•C≡Si3 center with H added close to the SiO$_2$/4H-SiC{0001} interface of model 4, 0.9 Å into the 4H-SiC from interface 2, the C face, (000-1), of 4H-SiC against SiO2 / HISS (remark: one site in one model; shallow levels aren't counted; a lower structure may be missing) / q (stable for all E$_F$ in the 4H-SiC gap) 0.00 e